Compound  Case  Method  Remark  Fermi-level-independent charge state in the band gap of amorphous In₃GaZn₂O₈ [e]
Ga interstitial near the amorphous HfO₂/amorphous In₃GaZn₂O₈ interface  0.6 Å into the amorphous In3GaZn2O8 from interface 2, bonded to 6 O at charge +3  TASK  one site in one model; shallow levels aren't counted; includes a wider rearrangement of the stack  3